Within DFT (r2SCAN), Sr4Ag9In13 [No. 187] is found to have a states at the Fermi level per eV per atom of its element (Sr 4d) of 0.49, a states at the Fermi level per eV per atom of its element (Ag 4d) of 0.062, a states at the Fermi level per eV per atom of its element (In 5s) of 0.077 and a states at the Fermi level per eV per atom of its element (In 5p) of 0.49.

Within DFT (r2SCAN), Mg2MnRh5B2 [No. 127] is found to have a states at the Fermi level per eV per atom of its element (Mn 3d) of 0.37, a states at the Fermi level per eV per atom of its element (Rh 4d) of 0.43 and a states at the Fermi level per eV per atom of its element (B 2p) of 0.16.

Pd8P [I4/mmm] was studied in DFT (r2SCAN), where its states at the Fermi level per eV per atom of its element (Pd 4d) equals 1.20 and its states at the Fermi level per eV per atom of its element (P 3p) equals 0.30.

Within r2SCAN+rVV10, ZrSeI [No. 59] is found to have a states at the Fermi level per eV per atom of its element (Zr 4d) of 0.90, a states at the Fermi level per eV per atom of its element (Se 4p) of 0.12 and a states at the Fermi level per eV per atom of its element (I 5p) of 0.085.

Within DFT (r2SCAN), La2Ir3PtGa4 [P-4m2] is found to have a states at the Fermi level per eV per atom of its element (La 5d) of 0.60, a states at the Fermi level per eV per atom of its element (La 4f) of 0.095, a states at the Fermi level per eV per atom of its element (Ir 5d) of 0.44, a states at the Fermi level per eV per atom of its element (Pt 5d) of 0.12, a states at the Fermi level per eV per atom of its element (Ga 4s) of 0.065 and a states at the Fermi level per eV per atom of its element (Ga 4p) of 0.39.

Within DFT (r2SCAN), Ca3EuTi4O12 [No. 6] is found to have a states at the Fermi level per eV per atom of its element (Ca 3d) of 0.004, a states at the Fermi level per eV per atom of its element (Eu 5d) of 0.013, a states at the Fermi level per eV per atom of its element (Eu 4f) of 1.98, a states at the Fermi level per eV per atom of its element (Ti 3d) of 0.19 and a states at the Fermi level per eV per atom of its element (O 2p) of 0.007.

Within DFT (r2SCAN), Ca4GaBi [No. 15] is found to have a states at the Fermi level per eV per atom of its element (Ca 3d) of 0.14, a states at the Fermi level per eV per atom of its element (Ga 4s) of 0.025, a states at the Fermi level per eV per atom of its element (Ga 4p) of 0.20, a states at the Fermi level per eV per atom of its element (Bi 6s) of 0.012 and a states at the Fermi level per eV per atom of its element (Bi 6p) of 0.035.

Within DFT (r2SCAN), Ti6WAl3 [No. 11] is found to have a states at the Fermi level per eV per atom of its element (Ti 3d) of 0.83, a states at the Fermi level per eV per atom of its element (W 5d) of 0.30 and a states at the Fermi level per eV per atom of its element (Al 3p) of 0.16.

Ti3NSe [No. 63] was studied in DFT (r2SCAN), where its states at the Fermi level per eV per atom of its element (Ti 3d) equals 1.06, its states at the Fermi level per eV per atom of its element (N 2p) equals 0.066 and its states at the Fermi level per eV per atom of its element (Se 4p) equals 0.090.

Cs3Ni2Cl8 [C2] was studied in r2SCAN+U+rVV10, where its states at the Fermi level per eV per atom of its element (Ni 3d) equals 0.85 and its states at the Fermi level per eV per atom of its element (Cl 3p) equals 0.36.

VNi6Ir2 [No. 12] was studied in DFT (r2SCAN), where its states at the Fermi level per eV per atom of its element (V 3d) equals 0.68, its states at the Fermi level per eV per atom of its element (Ni 3d) equals 0.84 and its states at the Fermi level per eV per atom of its element (Ir 5d) equals 0.68.

Within DFT (r2SCAN), Mg2InGa2 [No. 127] is found to have a states at the Fermi level per eV per atom of its element (In 5s) of 0.12, a states at the Fermi level per eV per atom of its element (In 5p) of 0.35, a states at the Fermi level per eV per atom of its element (Ga 4s) of 0.097 and a states at the Fermi level per eV per atom of its element (Ga 4p) of 0.40.

Within DFT (r2SCAN), PdAl6Si2 [P-62m] is found to have a states at the Fermi level per eV per atom of its element (Pd 4d) of 0.11, a states at the Fermi level per eV per atom of its element (Al 3p) of 0.17 and a states at the Fermi level per eV per atom of its element (Si 3p) of 0.11.

Within r2SCAN+rVV10, La2AgGeSe5 [No. 36] is found to have a states at the Fermi level per eV per atom of its element (Ag 4d) of 0.002, a states at the Fermi level per eV per atom of its element (La 5d) of 0.020, a states at the Fermi level per eV per atom of its element (La 4f) of 0.010, a states at the Fermi level per eV per atom of its element (Ge 4s) of 0.11, a states at the Fermi level per eV per atom of its element (Ge 4p) of 0.038 and a states at the Fermi level per eV per atom of its element (Se 4p) of 0.039.

Within DFT (r2SCAN), Mg3Au4Ga [P4/mmm] is found to have a states at the Fermi level per eV per atom of its element (Au 5d) of 0.054, a states at the Fermi level per eV per atom of its element (Ga 4s) of 0.093 and a states at the Fermi level per eV per atom of its element (Ga 4p) of 0.41.

VMo2B4 [No. 71] was studied in DFT (r2SCAN), where its states at the Fermi level per eV per atom of its element (V 3d) equals 0.79, its states at the Fermi level per eV per atom of its element (Mo 4d) equals 0.63 and its states at the Fermi level per eV per atom of its element (B 2p) equals 0.072.